compound & symmetry & case & theory & result \\
\hline
Fe2 P2 Th1 & I4/mmm & - & r2SCAN & density 8.79 g/cm³; energy above competing phases 40 meV/atom; cohesive energy 5.27 eV/atom; states at Fermi level 0.40 per eV per atom \\
Ac1 H1 Li1 Sb1 & P3m1 & - & r2SCAN & volume 21.3 Å³ per atom \\
Ge1 Zr2 & I4/mcm & - & PBEsol with the coupling to phonons & Sommerfeld coefficient γ 4.29 mJ/(mol K²) \\
Cs1 F1 Hg1 Te1 & Cmc2$_{1}$ & gap: own, wavelength: 589, thickness: 500 & r²SCAN with independent particles and r²SCAN+rVV10's gap, at long wavelengths & long-wave refractive index by independent particles 2.57; long-wave birefringence by independent particles 0.877 \\